Formula & Space group & Method & Remark & Result \\
\hline
Lu₂Zr₄Ga₃N₃ & Cmcm & r2SCAN & - & formation energy from the elements -1.28 eV atom⁻¹ \\
Mo(110) [Im-3m]/LaAlO₃(110) [Pm-3m] & - & r2SCAN+rVV10 & this method failed a lab check: work of separation & ideal work of separation (W_sep) 1.95 J/m^2 \\